CuPt-ordered InAlP2 (space group R3m), Sn substituting for P (next to 3 Al and 1 In), 1 in 14 by DFT (PBE) (remark: doubtful: the moment doesn't fit the electron count, so bands are partly filled on this k-mesh) -> net spin magnetic moment per cell 0.811 μ_B, highest spin magnetic moment among all atomic sites 0.218 μ_B
Mg3Zn3S5Se (space group P3m1), Sb substituting for Zn (site 1 of 3), 1 in 12 by r2SCAN+rVV10 (remark: doubtful) -> net spin magnetic moment per cell 1 μ_B
SnSi5C6 (space group P3m1, No. 156), Vac_C⁰ center (site 3 of 6), calculated in a cell of 48 atoms by PBE+D3 (remark: doubtful: the moment doesn't fit the electron count, so bands are partly filled on this k-mesh) -> net spin magnetic moment per cell 1.124 μ_B, highest spin magnetic moment among all atomic sites 0.185 μ_B
AlB5N3P3 (space group Cm, No. 8), Vac_N⁰ center (site 2 of 3), calculated in a cell of 36 atoms by r2SCAN+D3(BJ) -> net spin magnetic moment per cell 1 μ_B, highest spin magnetic moment among all atomic sites 0.127 μ_B
CsTiF3 (space group Pm-3m), neutral Cs vacancy, 40-atom cell by DFT (PBEsol) -> net spin magnetic moment per cell 15 μ_B, highest spin magnetic moment among all atomic sites 1.573 μ_B
HfTiO4 (hafnium titanate) (space group Cm, No. 8), N_O center (next to 1 Hf and 2 Ti), 6.25% N-doped by vdW-DF2 -> net spin magnetic moment per cell 1 μ_B, highest spin magnetic moment among all atomic sites 0.717 μ_B
zinc-blende GaP (space group F-43m), neutral Ga vacancy, 32-atom cell by DFT (r2SCAN) (remark: doubtful: the moment doesn't fit the electron count, so bands are partly filled on this k-mesh) -> net spin magnetic moment per cell 1.889 μ_B, highest spin magnetic moment among all atomic sites 0.201 μ_B
orthorhombic dicalcium silicide (space group Pnma, No. 62), Co_Ca center (4-fold site), substitution level 1/16 by DFT (LDA) (remark: doubtful: the moment doesn't fit the electron count, so bands are partly filled on this k-mesh) -> net spin magnetic moment per cell 2.542 μ_B, highest spin magnetic moment among all atomic sites 1.375 μ_B
Sc3Ga2AlN6 (space group Cm, No. 8), C_N center (site 4 of 6), substitution level 1/18 by DFT (LDA) -> net spin magnetic moment per cell 0.933 μ_B, highest spin magnetic moment among all atomic sites 0.352 μ_B
KLiTa2O6 (space group Pmm2, No. 25), Vac_O⁰ center (site 3 of 4), calculated in a cell of 30 atoms by DFT (PBEsol) (remark: doubtful: the moment doesn't fit the electron count, so bands are partly filled on this k-mesh) -> net spin magnetic moment per cell 0.833 μ_B, highest spin magnetic moment among all atomic sites 0.115 μ_B
Sn2GeSiO8 (space group Cmm2), Bi substituting for Sn (site 1 of 2), 1 in 8 by PBE+D3(BJ) (remark: doubtful: the moment doesn't fit the electron count, so bands are partly filled on this k-mesh) -> net spin magnetic moment per cell 0.594 μ_B, highest spin magnetic moment among all atomic sites 0.215 μ_B
GeSiO4 (space group Cmmm), neutral Ge vacancy, 24-atom cell by DFT (PBEsol) (remark: doubtful: the moment doesn't fit the electron count, so bands are partly filled on this k-mesh) -> net spin magnetic moment per cell 3.123 μ_B, highest spin magnetic moment among all atomic sites 0.383 μ_B